Computed values

When the reaction Ru(acac)3(g) + 15 SiHCl3(g) → RuSi(s) + 15/2 SiCl4(g) + 13/2 SiCl2(g) + 15/2 C2H2(g) + 7/2 H2(g) + 2 HCl(g) + 6 H2O(g) (acac: acetylacetonate) is calculated with RPBE//rev-vdW-DF2 (remark: this method missed its lab check, putting depositions too far uphill), the reaction energy (electronic) is 23.79 eV, the ΔG_rxn (200 °C, each gas at 1 bar) is 10.62 eV, the ΔG_rxn (300 °C, each gas at 1 bar) is 8.10 eV and the ΔG_rxn (400 °C, each gas at 1 bar) is 5.58 eV.
We ran r²SCAN+rVV10//rev-vdW-DF2 on the reaction NbCp(CO)4(g) + 2 SiH3CH3(g) → NbSi2(s) + 5/3 CH3CCH(g) + 4 CO(g) + 7/6 H2(g) + 2 CH4(g) (remark: this method missed its lab check, putting depositions too far uphill) and found that its reaction energy (electronic) is 3.83 eV, its ΔG_rxn (200 °C, each gas at 1 bar) is -0.16 eV, its ΔG_rxn (300 °C, each gas at 1 bar) is -0.96 eV and its ΔG_rxn (400 °C, each gas at 1 bar) is -1.74 eV.
We ran rev-vdW-DF2 on the reaction 32 Mo(s) + Mo(acac)3(g) → 15 Mo2C(s) + 3 MoO2(s) + 21/2 H2(g) (acac: acetylacetonate) (remark: this method missed its lab check, putting depositions too far uphill) and found that its reaction energy (electronic) is -12.75 eV, its ΔG_rxn (200 °C, each gas at 1 bar) is -20.01 eV, its ΔG_rxn (300 °C, each gas at 1 bar) is -20.94 eV and its ΔG_rxn (400 °C, each gas at 1 bar) is -21.92 eV.
We ran optB88-vdW//rev-vdW-DF2 on the reaction Ru(cymene)(tmm)(g) + 7 N2H4(g) → Ru(s) + 14 HCN(g) + 17 H2(g) (cymene: p-cymene, tmm: trimethylenemethane) (remark: this method missed its lab check, putting depositions too far uphill) and found that its reaction energy (electronic) is 15.86 eV, its ΔG_rxn (200 °C, each gas at 1 bar) is -4.17 eV, its ΔG_rxn (300 °C, each gas at 1 bar) is -7.38 eV and its ΔG_rxn (400 °C, each gas at 1 bar) is -10.64 eV.
When the reaction Ti(CH3)Cl3(g) + Al(CH3)3(g) → TiAl(s) + 1/2 C2H6(g) + 3 CH3Cl(g) is calculated with optB88-vdW//rev-vdW-DF2 (remark: this method missed its lab check, putting depositions too far uphill), the reaction energy (electronic) is 3.34 eV, the ΔG_rxn (200 °C, each gas at 1 bar) is 2.96 eV, the ΔG_rxn (300 °C, each gas at 1 bar) is 2.86 eV and the ΔG_rxn (400 °C, each gas at 1 bar) is 2.77 eV.
When the reaction Rh(acac)(CO)2(g) + 1/2 [Al(N(CH3)2)3]2(g) → RhAl(s) + CH3CCC(CH3)O(g) + 1/2 HN(CH3)2(g) + 5/2 CH3NCH2(g) + 2 CO(g) + 1/2 H2(g) + H2O(g) (acac: acetylacetonate) is calculated with optB88-vdW//rev-vdW-DF2 (remark: this method missed its lab check, putting depositions too far uphill), the reaction energy (electronic) is 6.05 eV, the ΔG_rxn (200 °C, each gas at 1 bar) is 0.81 eV, the ΔG_rxn (300 °C, each gas at 1 bar) is -0.16 eV and the ΔG_rxn (400 °C, each gas at 1 bar) is -1.14 eV.
When the reaction 3 Ir(acac)3(g) + 5 SiH4(g) → Ir3Si5(s) + 9/2 CH3CHCH2(g) + 9 CH2CO(g) + 9/2 C2H4(g) + 9/2 CO2(g) + 10 H2(g) (acac: acetylacetonate) is calculated with r²SCAN+rVV10//rev-vdW-DF2 (remark: this method missed its lab check, putting depositions too far uphill), the reaction energy (electronic) is 10.97 eV, the ΔG_rxn (200 °C, each gas at 1 bar) is -9.20 eV, the ΔG_rxn (300 °C, each gas at 1 bar) is -12.95 eV and the ΔG_rxn (400 °C, each gas at 1 bar) is -16.69 eV.
We ran RPBE//rev-vdW-DF2 on the reaction Mo(N(CH3)2)4(g) + 2 chd(g) → Mo(s) + 2 cyclo[CH2CH2CH2CH2CHCH](g) + 4 CH3NCH2(g) (chd: 1,3-cyclohexadiene) (remark: this method missed its lab check, putting depositions too far uphill) and found that its reaction energy (electronic) is -0.13 eV, its ΔG_rxn (200 °C, each gas at 1 bar) is -2.52 eV, its ΔG_rxn (300 °C, each gas at 1 bar) is -2.98 eV and its ΔG_rxn (400 °C, each gas at 1 bar) is -3.43 eV.
When the reaction Rh(C2H4)2Cp(g) + 49/2 H2O2(g) → Rh(s) + 9 CO2(g) + 31 H2O(g) is calculated with RPBE//rev-vdW-DF2 (remark: this method missed its lab check, putting depositions too far uphill), the reaction energy (electronic) is -78.73 eV, the ΔG_rxn (200 °C, each gas at 1 bar) is -88.43 eV, the ΔG_rxn (300 °C, each gas at 1 bar) is -90.36 eV and the ΔG_rxn (400 °C, each gas at 1 bar) is -92.23 eV.
We ran RPBE//rev-vdW-DF2 on the reaction Co(tmeda)Cl2(g) + Si3H8(g) → CoSi2(s) + tmeda(g) + SiCl2(g) + 4 H2(g) (tmeda: tetramethylethylenediamine) (remark: this method missed its lab check, putting depositions too far uphill) and found that its reaction energy (electronic) is -1.04 eV, its ΔG_rxn (200 °C, each gas at 1 bar) is -3.41 eV, its ΔG_rxn (300 °C, each gas at 1 bar) is -3.84 eV and its ΔG_rxn (400 °C, each gas at 1 bar) is -4.27 eV.
When the reaction Pt(CH3)3Cp(g) + SiH3N(CH3)2(g) → PtSi(s) + CpH(g) + CH3NCH2(g) + 3/2 C2H4(g) + 3 H2(g) is calculated with rev-vdW-DF2 (remark: this method missed its lab check, putting depositions too far uphill), the reaction energy (electronic) is 0.17 eV, the ΔG_rxn (200 °C, each gas at 1 bar) is -3.00 eV, the ΔG_rxn (300 °C, each gas at 1 bar) is -3.56 eV and the ΔG_rxn (400 °C, each gas at 1 bar) is -4.11 eV.
When the reaction Ir(EtCp)(chd)(g) + 9/4 CH3OH(g) → Ir(s) + 13/2 C2H4(g) + 9/4 CO(g) (chd: 1,3-cyclohexadiene) is calculated with rev-vdW-DF2 (remark: this method missed its lab check, putting depositions too far uphill), the reaction energy (electronic) is 4.66 eV, the ΔG_rxn (200 °C, each gas at 1 bar) is -0.31 eV, the ΔG_rxn (300 °C, each gas at 1 bar) is -1.23 eV and the ΔG_rxn (400 °C, each gas at 1 bar) is -2.14 eV.